Computed values

Crystal & Space group & Case & Method & Surface energy [J/m²] \\
\hline
CdMg4O5(010) surface & Immm, no. 71 & 6.6 Å thin film & SevenNet-0 (machine-learned potential) & 0.70 \\